Computed values

Within r²SCAN+rVV10, a regular Ge-O bond near the interface of GeO2 on Ge(001) (1.4 Å into the amorphous GeO2 from interface 1, total charge 0, reaction: among the atoms of Ge-O + H2O, a step that breaks Ge-O and O-H and forms Ge-O and O-H) (remark: one path at one site in one model; not checked against measurements) is found to have an energy of reaction (final minus initial state) of 0.26 eV.